DFT results

According to HSE06 hybrid DFT, Pd₂AuBi (Fm-3m, #225) has a computed E_g of 0.0 eV.
At the GGA-PBEsol level, Co₂NiAl₄ (R3m, #160) shows a DOS near E_F (about ±0.2 eV) of 0.644 states/eV per atom, an electron spin polarization in an energy window around E_F of -19.18 % and a maximum site-projected spin moment of 0.607 Bohr magnetons.
According to HSE06 hybrid DFT, the CuAl₂Se₄(101) surface (I-42m, #121) (film thickness 14.3 Å) has a DOS near E_F (about ±0.2 eV) of 0.523 states/eV per atom.
At the GGA-PBEsol level, the Sc₃AgIn₂(110) surface (P4/mmm, #123) (film thickness 4.7 Å) shows a DOS near E_F (about ±0.2 eV) of 1.248 states/eV per atom.
According to r2SCAN+rVV10, Pb3Zn2S5 (C2/m) has an E_form of -0.7 eV atom⁻¹.
At the r2SCAN meta-GGA level, neutral copper on the yttrium site (Cu_Y) (18-fold site) in Y₂Pt₅Cu₅ (Pmmm, #47) (periodic cell with 24 atoms) shows a mean radial shift ⟨Δr⟩ of the defect's first neighbours (negative if inward) of -0.020 angstrom and a maximum host-atom displacement Δr_max of 0.223 angstrom.
According to LAK, Fr₉Bi₂Sb (Immm, #71) (remark: doubtful: it includes the strain energy of another functional's geometry) has an E_form of -0.3 eV atom⁻¹.
According to HSE12s, a sheet of RhClI₂ (C2/m, #12) (1 ML) (remark: doubtful) has a directionally averaged hole effective mass (harmonic mean) of 1.418 m_e.
According to DFT-LDA, platinum on the cobalt site (Pt_Co) in SrCoRuGe₂ (I-4m2, #119) (substitution level 1/5) (remark: doubtful: it includes the strain energy of another functional's geometry) has a substitution energy E_sub of -1.2 eV.
At the PET-MAD-S 1.6 (machine-learned potential) level, CsLiZrF₆ (P312, #149) shows a shear modulus (VRH average) of 11.01 GPa, a VRH Young's modulus of 29.06 GPa, an elastic constant C11 of 45.12 GPa, an elastic constant C12 of 20.91 GPa, an elastic constant C13 of 17.34 GPa and an elastic constant C33 of 41.49 GPa.
At the r2SCAN meta-GGA level, the SrCaZn₂Si₂(11-20) surface (P-3m1, #164) (film thickness 6.3 Å) shows a work function Φ of 3.8 eV.
At the HISS level, the NbRuNiAl(110) surface (F-43m, #216) (film thickness 6.4 Å) shows a computed E_g of 0.0 eV.
At the DFT-LDA level, the neutral oxygen vacancy (V_O) in Y₃O (P6₃22, #182) (24-atom cell, Y-rich growth conditions) (remark: doubtful: it includes the strain energy of another functional's geometry) shows an energy of formation of -0.1 eV.
According to r2SCAN meta-GGA, neutral gallium on the palladium site (Ga_Pd) (site 1 of 3) in La₂Pd₃NiGa₂ (P3m1, #156) (periodic cell with 32 atoms) has a mean radial shift ⟨Δr⟩ of the defect's first neighbours (negative if inward) of 0.009 angstrom and a maximum host-atom displacement Δr_max of 0.079 angstrom.
According to DFT-LDA, the Ba₂Cu₃O₅(010) surface (Immm, #71) (film thickness 7.9 Å) (remark: doubtful: it includes the strain energy of another functional's geometry) has a surface energy of 1.2 J/m².
According to SevenNet-0 (machine-learned potential), CsRb₄CuSb₂ (R-3m, #166) has a compression modulus of 13 GPa.
According to r2SCAN+SOC, the neutral indium vacancy (V_In) (next to 1 Au, 1 Cu and 6 Sn) in AuCuInSn₃ (P3m1, #156) (vs. pure elements, 36 atoms/cell) (remark: doubtful: it includes the strain energy of another functional's geometry) has an energy of formation of 0.3 eV.
According to r2SCAN meta-GGA, the neutral nitrogen vacancy (V_N) (site 1 of 4) in GaAl₂N₃ (C2/m, #12) (vs. pure elements, 48 atoms/cell) has an energy of formation of 5.3 eV.
At the HISS level, the ZrPdIn₂(110) surface (P4/mmm, #123) (film thickness 4.5 Å) shows a work function Φ of 4.3 eV.
According to DFT-LDA, zinc on the silver site (Zn_Ag) in Ru₆CoAg (P4/mmm, #123) (substitution level 1/4) (remark: doubtful: it includes the strain energy of another functional's geometry) has a substitution energy E_sub of -1.3 eV.
At the vdW-DF-C09 level, the neutral cesium vacancy (V_Cs) in CsLaSTe (R3m, #160) (vs. pure elements, 28 atoms/cell) (remark: doubtful: it includes the strain energy of another functional's geometry) shows an energy of formation of 3.5 eV.
At the PBE0-1/3 level, Bi₂MnNiO₆ (P2₁/c, #14) shows a computed max. energy gap near E_F of 3.545 eV, a computed energy gap between occupied and unoccupied states of 3.545 eV and a maximum site-projected spin moment of 2.850 Bohr magnetons.
According to GGA-PBEsol, CoNiAl₆ (P-6m2, #187) has a DOS near E_F (about ±0.4 eV) of 0.347 states/eV per atom.
At the r2SCAN meta-GGA level, the BaGa(11-20) surface (P6₃/mmc, #194) (film thickness 8.4 Å) (remark: doubtful) shows a DOS near E_F (about ±0.2 eV) of 1.075 states/eV per atom.
At the DFT-LDA level, W substituting for Mo in a sheet of Cu2MoSe4 (1 in 4) shows a computed max. energy gap near E_F of 0.958 eV and a computed energy gap between occupied and unoccupied states of 0.958 eV.
According to GGA-PBEsol, the neutral vanadium vacancy (Vac_V) (site 4 of 5) in V₁₁Ir (C2/m, #12) (24-atom cell, V-rich growth conditions) (remark: doubtful: it relaxed to a cell whose proportions differ from the given one's by over 8%) has an energy of formation of 3.3 eV.
At the r2SCAN+D3(BJ) level, phosphorus on the sulfur site (P_S) (site 1 of 4) in W₃SnS₄Se₄ (Pm, #6) (substitution level 1/8) shows a substitution energy E_sub of 1.7 eV.
According to r2SCAN meta-GGA, the BaNi₂Si(100) surface (Pmmn, #59) (film thickness 10.0 Å) has a work function Φ of 2.6 eV.
According to r2SCAN meta-GGA, selenium on the sulfur site (Se_S) in Cu₂ZnSiS₂Te₂ (Fmm2, #42) (substitution level 1/8) has a computed max. energy gap near E_F of 0.429 eV and a computed energy gap between occupied and unoccupied states of 0.429 eV.
According to r2SCAN meta-GGA, a sheet of RhPCl₂ (remark: doubtful) has a CBM depth below vacuum of 5.1 eV.
According to r2SCAN meta-GGA, sulfur on the selenium site (S_Se) in Y₃Sb₂Se (P-3m1, #164) (substitution level 1/4) has an a of 4.282 angstrom, a unit-cell edge length c of 10.45 angstrom, an average bond length at the dopant site (6 nearest neighbors) of 2.916 angstrom and a per-atom volume change ΔV/V_0 of -0.917 %.
At the HLE16 level, the KLiO(001) surface (Cmce, #64) (film thickness 6.4 Å) shows an ionization potential (IP) of 4.3 eV.